crystal  symmetry  system  functional  IP [eV]
tetragonal Pb2CsCl5  -  (001) slab  r2SCAN+rVV10  5.54
orthorhombic U2CaO6  Immm, No. 71  (110) slab  r2SCAN  4.92
monoclinic InAsTe3  P21/c, No. 14  (001) slab  r2SCAN+rVV10  5.02
trigonal Ga2Ca2Se2S3  P-3m1, No. 164  (0001) slab  r2SCAN  5.89
tetragonal Mo2WO6  P42/mnm, No. 136  (110) slab  r2SCAN+U  5.23
tetragonal Zn4O3S  I-42m, No. 121  (102) slab  r2SCAN+rVV10  6.19
2H-AgGaO2  P63/mmc  (10-10) surface  r2SCAN+U+rVV10  5.61
orthorhombic MgB2O4  Pbcn, No. 60  (101) slab  r2SCAN  7.17
monoclinic MoZnO4  P2/c, No. 13  (010) slab  r2SCAN+U+rVV10  7.38
monoclinic VO4Se  P21/c, No. 14  (100) slab  r2SCAN  5.88
Cd5Se4S  R3m  (11-20) surface  r2SCAN  5.99
monoclinic ScBaF5  C2/c, No. 15  (111) slab  r2SCAN  8.59